DFT results

At the r²SCAN level, Hf5Zn3 [P4/mmm] shows a volume of 19.1 Å³ per atom.
At the LDA level, GaAlSb2 [C222] shows a density of states within about 0.4 eV of the Fermi level of 0.360 states/eV per atom.
According to SOGGA, a (110) slab of calcium yttrium sulfide (CaYS<sub>2</sub>) (about 11 Å thick ({100} on the underlying cubic axes)) has a density of states within about 0.2 eV of the Fermi level of 0.278 states/eV per atom.
At the r2SCAN+SOC level, zirconium palladium phosphide (Zr<sub>3</sub>Pd<sub>4</sub>P<sub>4</sub>) [No. 71] shows a density of states within about 0.4 eV of the Fermi level of 0.364 states/eV per atom.
At the HSE level, the (11-20) surface of HgZnSeTe [P3m1] (10.7 Å film) shows a calculated band gap of 1.47 eV.
According to optPBE-vdW, the (100) surface of AlSb [P42/mnm] (7.5 Å film) has an ionization potential of 4.78 eV. In the lab, AlSb (F-43m) shows an ionisation energy of 5.2 eV.
According to LDA, the (100) surface of Fe-Ni compound Fe<sub>2</sub>Ni<sub>5</sub> [No. 15] (10.9 Å film) (remark: doubtful: it includes the strain energy of another functional's geometry) has a surface energy of 3.25 J/m².
According to HSE, La substituting for Y in Y6MoO12 [R-3] (1 in 12) has a calculated widest gap near the Fermi level of 3.742 eV and a calculated gap between filled and empty levels of 3.742 eV.
According to vdW-DF-C09, GaInAsSb [No. 10] has a density of states within about 0.4 eV of the Fermi level of 0.197 states/eV per atom.
At the HSE level, Ti7VC4 [R3m] shows a density of states within about 0.4 eV of the Fermi level of 0.420 states/eV per atom.
According to LDA, a nanosheet of stannic sulfide (SnS<sub>2</sub>) [No. 166] (1 layer) has an ionization potential of 6.99 eV. As measured, SnS2 (P-3m1) has an ionisation energy of 6.44 eV (single crystal, 300 K, slight surface contamination, possible band bending, XPS).
According to r²SCAN, the (010) surface of V-Rh compound V<sub>2</sub>Rh<sub>3</sub> [No. 71] (7.1 Å film) has a work function of 4.58 eV.